Simulation summary

| Formula | Symmetry | Theory | G [GPa] | Tensile modulus [GPa] |
|---|---|---|---|---|
| ZrSiTe | P4/nmm | r2SCAN+rVV10 | 44 | 103 |